DFT results

- beta-lithium orthotantalate in C2/c, monoclinic: r²SCAN+rVV10 density ρ 6.00 g/cm3, formation energy ΔEcp relative to the most competing phases -29 meV per atom, crystal binding energy relative to isolated atoms 5.82 eV atom⁻¹
- Pb2ThSi2O8 in C2/m, monoclinic: r²SCAN+rVV10 density ρ 7.73 g/cm3, crystal binding energy relative to isolated atoms 6.26 eV atom⁻¹
- Ra2Ba3Ge3 in I4cm, tetragonal: r²SCAN density ρ 5.67 g/cm3, crystal binding energy relative to isolated atoms 3.16 eV atom⁻¹, DOS at EF 0.28 per eV per atom
- PdBe4Zn in P6_3mc, hexagonal: r²SCAN density ρ 5.93 g/cm3, formation energy ΔEcp relative to the most competing phases 9 meV per atom, crystal binding energy relative to isolated atoms 3.77 eV atom⁻¹, DOS at EF 0.14 per eV per atom
- UMoB2 in Pnma, orthorhombic: r²SCAN density ρ 11.43 g/cm3, formation energy ΔEcp relative to the most competing phases 106 meV per atom, crystal binding energy relative to isolated atoms 6.25 eV atom⁻¹, DOS at EF 0.67 per eV per atom
- Ta6PtSn in Pm-3, cubic: r²SCAN density ρ 16.25 g/cm3, formation energy ΔEcp relative to the most competing phases 52 meV per atom, crystal binding energy relative to isolated atoms 7.30 eV atom⁻¹, DOS at EF 1.26 per eV per atom
- TlNbO4 in P2/c, monoclinic: r²SCAN density ρ 7.80 g/cm3, crystal binding energy relative to isolated atoms 5.35 eV atom⁻¹
- Li2Rh3CuBi3 in P6_3/mcm, hexagonal: r²SCAN+rVV10 density ρ 10.81 g/cm3, formation energy ΔEcp relative to the most competing phases 107 meV per atom, crystal binding energy relative to isolated atoms 3.81 eV atom⁻¹, DOS at EF 0.49 per eV per atom